Simulation summary

r²SCAN run on Ga2SrSi2 (No. 139) finished: spectral reflectance R(λ) at 450 nm = 57 %, spectral reflectance R(λ) at 550 nm = 55 %, spectral reflectance R(λ) at 633 nm = 57 %, spectral reflectance R(λ) at 650 nm = 58 %
r²SCAN run on Al5Si (No. 189) finished: spectral reflectance R(λ) at 450 nm = 93 %, spectral reflectance R(λ) at 550 nm = 93 %, spectral reflectance R(λ) at 633 nm = 93 %, spectral reflectance R(λ) at 650 nm = 93 %
r²SCAN run on PtPd3La2As4 (No. 115) finished: spectral reflectance R(λ) at 450 nm = 46 %, spectral reflectance R(λ) at 550 nm = 45 %, spectral reflectance R(λ) at 633 nm = 43 %, spectral reflectance R(λ) at 650 nm = 43 %
r²SCAN run on La3Mg2Au3In (Amm2) finished: spectral reflectance R(λ) at 450 nm = 55 %, spectral reflectance R(λ) at 550 nm = 61 %, spectral reflectance R(λ) at 633 nm = 62 %, spectral reflectance R(λ) at 650 nm = 62 %